Formula  Space group  Method  Result
orthorhombic Al2 In2 P3 Sb1  Pmm2  LDA  Hill-averaged shear modulus G<sub>H</sub> 35.11 GPa; modulus of elasticity (Hill average) 90.45 GPa; highest phonon frequency at q = 0 for the cell used in the calculation 398.4 cm-1; mixing energy relative to In<sub>4</sub>P<sub>3</sub>Sb and Al<sub>4</sub>P<sub>3</sub>Sb in the Pmm2 structure 12.16 meV/atom; Poisson's ratio (Voigt–Reuss–Hill average) 0.288; H<sub>V</sub> (empirical estimate) 5.302 GPa
rhombohedral Cd1 Mg1 O2  R3m  MACE-MPA-0 (machine-learned potential)  Hill-averaged shear modulus G<sub>H</sub> 31.37 GPa; modulus of elasticity (Hill average) 84.84 GPa; relative energy E<sub>rel</sub> (reference: R-3m structure) 38.77 meV/atom; Poisson's ratio (Voigt–Reuss–Hill average) 0.352; aggregate compressional wave velocity V<sub>P</sub> 5.341 km/s; polycrystalline transverse sound velocity 2.550 km/s
IBr3Cl4  Pm  PET-OMat-S+D3(BJ) (machine-learned potential)  Hill-averaged shear modulus G<sub>H</sub> 4.69 GPa; modulus of elasticity (Hill average) 12.20 GPa; highest phonon frequency at q = 0 for the cell used in the calculation 327.1 cm-1; mixing energy relative to ICl and BrCl in the Cm structure 7.954 meV/atom; Poisson's ratio (Voigt–Reuss–Hill average) 0.300
orthorhombic Hg2 Mg1 S5 Zn2  Imm2  PET-OMAD-S (machine-learned potential)  Hill-averaged shear modulus G<sub>H</sub> 20.81 GPa; modulus of elasticity (Hill average) 56.36 GPa; Poisson's ratio (Voigt–Reuss–Hill average) 0.354; aggregate compressional wave velocity V<sub>P</sub> 4.142 km/s; polycrystalline transverse sound velocity 1.969 km/s; θ<sub>D</sub>^el 234.8 K
tetragonal Be4 Se1 Te3  P-4m2  PET-OMAD-S (machine-learned potential)  Hill-averaged shear modulus G<sub>H</sub> 41.56 GPa; modulus of elasticity (Hill average) 102.1 GPa; elastic stiffness c11 124.5 GPa; elastic stiffness c12 21.90 GPa; elastic stiffness c13 42.50 GPa; elastic stiffness c33 101.6 GPa
trigonal C4 Ge7 Sn1  P3m1  PET-MAD-S 1.6 (machine-learned potential)  Hill-averaged shear modulus G<sub>H</sub> 73.13 GPa; modulus of elasticity (Hill average) 180.7 GPa; elastic stiffness c11 202.2 GPa; elastic stiffness c12 60.11 GPa; elastic stiffness c13 58.85 GPa; elastic stiffness c33 271.8 GPa
cubic B3 C1 Hf4  Pm-3m  SevenNet-l3i5 (machine-learned potential)  Hill-averaged shear modulus G<sub>H</sub> 117.8 GPa; modulus of elasticity (Hill average) 295.1 GPa; elastic stiffness c11 494.7 GPa; elastic stiffness c12 50.07 GPa; elastic stiffness c44 74.83 GPa; Poisson's ratio (Voigt–Reuss–Hill average) 0.252
monoclinic Lu1 O7 Sc1 Ti2  C2  SevenNet-0+D3(BJ) (machine-learned potential)  Hill-averaged shear modulus G<sub>H</sub> 41.31 GPa; modulus of elasticity (Hill average) 111.9 GPa; highest phonon frequency at q = 0 for the cell used in the calculation 817.4 cm-1; mixing energy relative to Lu<sub>2</sub>Ti<sub>2</sub>O<sub>7</sub> and Sc<sub>2</sub>Ti<sub>2</sub>O<sub>7</sub> in the C2/m structure 0.349 meV/atom; Poisson's ratio (Voigt–Reuss–Hill average) 0.354; aggregate compressional wave velocity V<sub>P</sub> 6.214 km/s
tetragonal Cs4 Cu1 O2 Rb1 S1  P4/mmm  MACE-MPA-0 (machine-learned potential)  Hill-averaged shear modulus G<sub>H</sub> 7.95 GPa; modulus of elasticity (Hill average) 21.28 GPa; elastic stiffness c11 40.21 GPa; elastic stiffness c12 11.31 GPa; elastic stiffness c13 11.57 GPa; elastic stiffness c33 48.47 GPa
monoclinic O5 S3 Sc4  Cm  SevenNet-0 (machine-learned potential)  Hill-averaged shear modulus G<sub>H</sub> 25.96 GPa; modulus of elasticity (Hill average) 68.23 GPa; highest phonon frequency at q = 0 for the cell used in the calculation 664.8 cm-1; Poisson's ratio (Voigt–Reuss–Hill average) 0.314; aggregate compressional wave velocity V<sub>P</sub> 5.686 km/s; polycrystalline transverse sound velocity 2.960 km/s
rhombohedral Bi2 Cd1 Hf1 O6  R3  GGA-PBEsol  Hill-averaged shear modulus G<sub>H</sub> 27.12 GPa; modulus of elasticity (Hill average) 74.53 GPa; elastic stiffness c11 177.7 GPa; elastic stiffness c12 126.4 GPa; elastic stiffness c13 59.71 GPa
cubic Cl6 Ge1 Sr1  Fm-3m  BEEF-vdW  Hill-averaged shear modulus G<sub>H</sub> 8.23 GPa; modulus of elasticity (Hill average) 21.98 GPa; elastic stiffness c11 55.55 GPa; elastic stiffness c12 5.69 GPa; elastic stiffness c44 3.03 GPa
monoclinic Se1 Te1  C2  GGA-PBEsol  Hill-averaged shear modulus G<sub>H</sub> 20.20 GPa; modulus of elasticity (Hill average) 50.17 GPa; highest phonon frequency at q = 0 for the cell used in the calculation 176.9 cm-1; Poisson's ratio (Voigt–Reuss–Hill average) 0.242; aggregate compressional wave velocity V<sub>P</sub> 3.108 km/s; polycrystalline transverse sound velocity 1.814 km/s
tetragonal Ba2 Cu1 Li1 O4  P4/mmm  GGA-PBEsol  Hill-averaged shear modulus G<sub>H</sub> 38.53 GPa; modulus of elasticity (Hill average) 101.2 GPa; elastic stiffness c11 183.2 GPa; elastic stiffness c12 33.47 GPa; elastic stiffness c13 52.57 GPa; elastic stiffness c33 171.6 GPa
rhombohedral magnesium selenide  R3m  GGA-PBEsol  Hill-averaged shear modulus G<sub>H</sub> 14.80 GPa; modulus of elasticity (Hill average) 40.27 GPa; relative energy vs. the sphalerite-type polymorph -3.51 meV/atom; Poisson's ratio (Voigt–Reuss–Hill average) 0.360; aggregate compressional wave velocity V<sub>P</sub> 4.546 km/s
orthorhombic Cd4 Hg1 S1 Se4  Imm2  GGA-PBEsol  Hill-averaged shear modulus G<sub>H</sub> 15.49 GPa; modulus of elasticity (Hill average) 42.38 GPa; Poisson's ratio (Voigt–Reuss–Hill average) 0.368; aggregate compressional wave velocity V<sub>P</sub> 3.512 km/s; polycrystalline transverse sound velocity 1.604 km/s
tetragonal Mg1 Sc2 Zn1  P4mm  MACE-MPA-0 (machine-learned potential)  Hill-averaged shear modulus G<sub>H</sub> 29.84 GPa; modulus of elasticity (Hill average) 74.76 GPa; elastic stiffness c11 92.47 GPa; elastic stiffness c12 16.10 GPa; elastic stiffness c13 42.60 GPa; elastic stiffness c33 65.98 GPa
hexagonal Co1 Se2 Ti3 Zr3  P-62m  SevenNet-0 (machine-learned potential)  Hill-averaged shear modulus G<sub>H</sub> 22.19 GPa; modulus of elasticity (Hill average) 62.15 GPa; elastic stiffness c11 113.8 GPa; elastic stiffness c12 94.38 GPa; elastic stiffness c13 91.66 GPa; elastic stiffness c33 162.9 GPa
HfRuRhAl  F-43m  PET-OMAD-S (machine-learned potential)  Hill-averaged shear modulus G<sub>H</sub> 106.2 GPa; modulus of elasticity (Hill average) 270.8 GPa; elastic stiffness c11 352.3 GPa; elastic stiffness c12 124.7 GPa; elastic stiffness c44 101.4 GPa; Poisson's ratio (Voigt–Reuss–Hill average) 0.275
rhombohedral Al1 As3 Ga4 Sb2  R3m  GGA-PBEsol  Hill-averaged shear modulus G<sub>H</sub> 34.42 GPa; modulus of elasticity (Hill average) 86.67 GPa; elastic stiffness c11 108.8 GPa; elastic stiffness c12 37.40 GPa; elastic stiffness c13 30.88 GPa; elastic stiffness c33 123.6 GPa
rhombohedral Au1 Ba1  R-3m  PET-OMat-S (machine-learned potential)  Hill-averaged shear modulus G<sub>H</sub> 6.17 GPa; modulus of elasticity (Hill average) 16.97 GPa; elastic stiffness c11 51.44 GPa; elastic stiffness c12 36.75 GPa; elastic stiffness c13 15.73 GPa; elastic stiffness c33 16.88 GPa
cubic K1 Na2 P1  Fm-3m  SevenNet-l3i5+D3(BJ) (machine-learned potential)  Hill-averaged shear modulus G<sub>H</sub> 16.57 GPa; modulus of elasticity (Hill average) 41.40 GPa; elastic stiffness c11 45.78 GPa; elastic stiffness c12 18.37 GPa; elastic stiffness c44 18.81 GPa; Poisson's ratio (Voigt–Reuss–Hill average) 0.249
monoclinic Hg3 I3 P1  Pm  PET-OMAD-S (machine-learned potential)  Hill-averaged shear modulus G<sub>H</sub> 5.82 GPa; modulus of elasticity (Hill average) 15.65 GPa; Poisson's ratio (Voigt–Reuss–Hill average) 0.344; aggregate compressional wave velocity V<sub>P</sub> 1.897 km/s; polycrystalline transverse sound velocity 0.925 km/s; θ<sub>D</sub>^el 94.28 K
tetragonal In1 Na1 O4 Si1  I-4  SevenNet-l3i5+D3(BJ) (machine-learned potential)  Hill-averaged shear modulus G<sub>H</sub> 18.40 GPa; modulus of elasticity (Hill average) 48.92 GPa; elastic stiffness c11 67.13 GPa; elastic stiffness c12 36.23 GPa; elastic stiffness c13 40.69 GPa; elastic stiffness c33 60.93 GPa